PBEsol gives Pb2SeSn2Te3 (space group Pm, monoclinic) a harmonic average of the effective mass of holes over crystal directions of 0.204 m₀.

PBE gives the lithium bismuth oxide LiBiO3 (space group R-3c, rhombohedral) (at the lattice parameters of LiNbO3) (remark: doubtful) a harmonic average of the effective mass of holes over crystal directions of 0.837 m₀.

r²SCAN+D4 predicts that the magnesium zinc oxide Mg2ZnO3 (space group P-3m1, trigonal) (ε_[0001] = -1.6%, uniaxial) has a harmonic average of the effective mass of holes over crystal directions of 1.118 m₀, a ΔE vs. the undeformed cell of 2.393 meV per atom and a uniaxial stress (tension positive) of -5.107 GPa.

PBE predicts that the magnesium lutetium oxide MgLu2O4 (space group I4/mmm, tetragonal) has a harmonic average of the effective mass of holes over crystal directions of 1.294 m₀.